DFT results

Q: What does DFT (PBEsol) give for the NdAuSb2 (100) surface (space group P4/nmm, tetragonal) (t_film = 6.6 Å)?
A: The density of states within about 0.2 eV of the Fermi level is 1.496 states/eV per atom, the spin polarisation near the Fermi level is 58.02 % and the largest spin moment on one atom is 3.341 μB.

Q: What does BLYP give for a neutral Sc-on-Hf antisite (Sc_Hf) in Sc2Hf2N3 (space group P-1, triclinic) (pure-element reservoirs, 28-atom supercell) (remark: doubtful: it includes the strain energy of another functional's geometry)?
A: The formation energy is -0.56 eV.

Q: What does vdW-DF2 give for ScCu2Si (space group Cmcm, orthorhombic)?
A: The density of states within about 0.4 eV of the Fermi level is 0.466 states/eV per atom.

Q: What does DFT (PBEsol) give for the Mn2AgAl3 (110) surface (space group P4/mmm, tetragonal) (t_film = 7.8 Å)?
A: The magnetic moment is 0.87 μB/atom.

Task: estimate the DFT (PBEsol) result for CsNa2CuO2 (space group Fmmm) (remark: doubtful: it relaxed to a cell whose proportions differ from the given one's by over 8%).
Answer: median energy of the optical transitions 5.664 eV

Q: What does r2SCAN+SOC give for the Hf3IrAu2Al3 (10-10) surface (space group P-62m, hexagonal) (t_film = 17.3 Å) (remark: doubtful: it includes the strain energy of another functional's geometry)?
A: The surface energy is 2.05 J/m2.

Q: What does DFT (PBEsol) give for Ta substituting for Zn in wurtzite ZnTe (space group P63mc) (1 in 18) (remark: doubtful: the moment doesn't fit the electron count, so bands are partly filled on this k-mesh)?
A: The net spin moment of the cell is 2.75 μB and the largest spin moment on one atom is 1.437 μB.

Q: What does r2SCAN meta-GGA give for the ZrTiTe3 (010) surface (space group P21/m, monoclinic) (t_film = 5.7 Å)?
A: The ionization potential is 4.74 eV.